DFT results

Compound	Symmetry	Case	Functional	Remark	Result
an extra Cr atom in hydrogenated amorphous silicon carbonitride (SiCN:H) with 39% H	-	charge 0, mean over cells' lowest sites	r²SCAN+rVV10 on r²SCAN geometries	not checked against measurements; the glass is a bond-switching model	solution energy (against bulk Cr) 1.61 eV; solution energy (against a free Cr atom) -2.14 eV
MgAl2O4 in non-crystalline form	-	one triplet O2 molecule, lowest-energy site in one cell, centered 2.22 Å from the nearest atom of the pristine glass, shortest O–O contact 2.44 Å	PBE0-D3(BJ) on r²SCAN+rVV10 geometries	not checked against measurements; a learned potential made the glass; the search can miss sites where the gas takes an electron or reacts	solution energy (from the free gas, negative if bound) 1.62 eV
GeSe2 in non-crystalline form	-	one Xe atom, most favorable site in one cell, center to nearest glass atom 1.84 Å before insertion, shortest contact after insertion 3.60 Å for Xe–Se	r²SCAN on r²SCAN+rVV10 geometries	not checked against measurements; a learned potential made the glass; counted from a lower form of the glass	solution energy (from the free gas, negative if bound) 0.20 eV
RuTi	Pm-3m	ruthenium-site osmium, chemical potentials bounded by the elemental phases or spontaneous vacancy formation, competing compounds not considered	r2SCAN meta-GGA	not checked against measurements	solution energy (Ru-rich, Os from bulk Os) 0.06 eV; solution energy (Ti-rich, Os from bulk Os) -1.64 eV